{"compound": "LiNbO3-type magnesium titanium trioxide", "method": "r2SCAN", "nearest neighbours (Ti–O) [Å]": 1.85, "nearest neighbours (Mg–O) [Å]": 2.05}
{"compound": "titanium sulfide Ti₂S", "space_group": "#58", "method": "r2SCAN", "nearest neighbours (Ti–S) [Å]": 2.43}
{"compound": "Nb₇B₄C₄", "space_group": "#71", "method": "r2SCAN", "nearest neighbours (B–B) [Å]": 1.83, "nearest neighbours (Nb–C) [Å]": 2.12, "nearest neighbours (Nb–B) [Å]": 2.36}
{"compound": "ordered GeTe₀.₅S₀.₅", "space_group": "#11", "method": "r2SCAN", "nearest neighbours (Ge–S) [Å]": 2.37, "nearest neighbours (Ge–Te) [Å]": 2.77}
{"compound": "scheelite-type SrZnF₄", "method": "r2SCAN", "nearest neighbours (Zn–F) [Å]": 1.92, "nearest neighbours (Sr–F) [Å]": 2.48}
{"compound": "nickel manganese oxide NiMn₂O₆", "space_group": "#162", "method": "r2SCAN", "nearest neighbours (Mn–O) [Å]": 1.86, "nearest neighbours (Ni–O) [Å]": 1.99}
{"compound": "InGaN2", "space_group": "I-42d", "method": "r2SCAN", "nearest neighbours (Ga–N) [Å]": 1.96, "nearest neighbours (In–N) [Å]": 2.16}
{"compound": "intermetallic Sr₂CuZn", "space_group": "#160", "method": "r²SCAN+rVV10", "nearest neighbours (Cu–Zn) [Å]": 2.51, "nearest neighbours (Sr–Cu) [Å]": 3.24, "nearest neighbours (Sr–Zn) [Å]": 3.25}
{"compound": "CuV6O15", "space_group": "P-1", "method": "r2SCAN", "nearest neighbours (V–O) [Å]": 1.57, "nearest neighbours (Cu–O) [Å]": 1.85}
{"compound": "InAt₂", "space_group": "#52", "method": "r²SCAN+rVV10", "nearest neighbours (In–At) [Å]": 2.83}
{"compound": "magnesium nickel oxide MgNi₄O₈", "space_group": "#166", "method": "r²SCAN+U", "nearest neighbours (Ni–O) [Å]": 1.87, "nearest neighbours (Mg–O) [Å]": 2.08}
{"compound": "Ca3AsN", "space_group": "Pnma", "method": "r2SCAN", "nearest neighbours (Ca–N) [Å]": 2.39, "nearest neighbours (Ca–As) [Å]": 3.06}
{"compound": "vanadium(IV) oxide(M2)", "method": "r²SCAN+U", "nearest neighbours (V–O) [Å]": 1.77}
{"compound": "nickel manganese bromide Ni₂MnBr₆", "space_group": "#12", "method": "r²SCAN+U+rVV10", "nearest neighbours (Ni–Br) [Å]": 2.55, "nearest neighbours (Mn–Br) [Å]": 2.66}
{"compound": "CuInS2", "space_group": "Pna21", "method": "r2SCAN", "nearest neighbours (Cu–S) [Å]": 2.30, "nearest neighbours (In–S) [Å]": 2.48}
{"compound": "europium(III) oxyiodide", "space_group": "#129", "method": "r²SCAN+rVV10", "nearest neighbours (Eu–O) [Å]": 2.30, "nearest neighbours (Eu–I) [Å]": 3.41}
{"compound": "lanthanum niobium oxide La₃NbO₇", "space_group": "#62", "method": "r2SCAN", "nearest neighbours (Nb–O) [Å]": 1.93, "nearest neighbours (La–O) [Å]": 2.36}
{"compound": "barium magnesium fluoride Ba₆Mg₇F₂₆", "space_group": "#71", "method": "r2SCAN", "nearest neighbours (Mg–F) [Å]": 1.92, "nearest neighbours (Ba–F) [Å]": 2.60}
{"compound": "Nb4GaC2P", "space_group": "P-6m2", "method": "r2SCAN", "nearest neighbours (Nb–C) [Å]": 2.18, "nearest neighbours (Nb–P) [Å]": 2.55, "nearest neighbours (Nb–Ga) [Å]": 2.82}
{"compound": "tantalum gallium carbide Ta₂GaC", "space_group": "#160", "method": "r2SCAN", "nearest neighbours (Ta–C) [Å]": 2.17, "nearest neighbours (Ta–Ga) [Å]": 2.80}
{"compound": "hafnium zirconium nitride HfZr₄N₄", "space_group": "#87", "method": "r2SCAN", "nearest neighbours (Zr–N) [Å]": 2.21, "nearest neighbours (Hf–N) [Å]": 2.25}
{"compound": "copper iron diselenide", "space_group": "#111", "method": "r2SCAN", "nearest neighbours (Fe–Se) [Å]": 2.40, "nearest neighbours (Cu–Se) [Å]": 2.43}
{"compound": "high-pressure clinoenstatite (MgSiO3)", "space_group": "C2/c", "method": "r2SCAN", "nearest neighbours (Si–O) [Å]": 1.59, "nearest neighbours (Mg–O) [Å]": 2.00}
{"compound": "Ni21Ge2B6", "space_group": "Fm-3m", "method": "r2SCAN", "nearest neighbours (Ni–B) [Å]": 2.06, "nearest neighbours (Ni–Ge) [Å]": 2.35, "nearest neighbours (Ni–Ni) [Å]": 2.40}
{"compound": "RbDyGe2I8", "space_group": "P-1", "method": "r²SCAN+rVV10", "nearest neighbours (Ge–I) [Å]": 2.69, "nearest neighbours (Dy–I) [Å]": 2.97, "nearest neighbours (Rb–I) [Å]": 3.53}
{"compound": "C₁₀H₈Cl₂Cu₂N₂", "space_group": "#14", "method": "r²SCAN+rVV10", "nearest neighbours (H–C) [Å]": 1.08, "nearest neighbours (N–C) [Å]": 1.35, "nearest neighbours (C–C) [Å]": 1.38, "nearest neighbours (N–Cu) [Å]": 1.93, "nearest neighbours (Cu–Cl) [Å]": 2.29}
{"compound": "CaMn2As2", "space_group": "P-3m1", "method": "r2SCAN", "nearest neighbours (Mn–As) [Å]": 2.52, "nearest neighbours (Ca–As) [Å]": 3.03}
{"compound": "KB5O6(OH)4·2H2O", "space_group": "Aea2", "method": "r²SCAN+rVV10", "nearest neighbours (H–O) [Å]": 0.98, "nearest neighbours (B–O) [Å]": 1.36, "nearest neighbours (K–O) [Å]": 2.75}
{"compound": "TlAsO3", "space_group": "R-3", "method": "r²SCAN+rVV10", "nearest neighbours (As–O) [Å]": 1.84, "nearest neighbours (Tl–O) [Å]": 2.48}
{"compound": "Sr2ZnMoO6", "space_group": "I4/m", "method": "r2SCAN", "nearest neighbours (Mo–O) [Å]": 1.91, "nearest neighbours (Zn–O) [Å]": 2.07, "nearest neighbours (Sr–O) [Å]": 2.59}
{"compound": "gold tin phosphide Au₃SnP₇", "space_group": "#11", "method": "r2SCAN", "nearest neighbours (P–P) [Å]": 2.19, "nearest neighbours (Au–P) [Å]": 2.43, "nearest neighbours (Sn–P) [Å]": 2.64}
{"compound": "trizinc diarsenate", "space_group": "#14", "method": "r2SCAN", "nearest neighbours (As–O) [Å]": 1.68, "nearest neighbours (Zn–O) [Å]": 1.95}